{"formula": "neodymium nickel oxide (NdNiO2)", "sg": "P4/mmm", "case": "along: 0 0 1", "xc": "GGA-PBEsol", "ideal tensile strength [GPa]": 38.8, "tensile strain at the peak stress [%]": 44}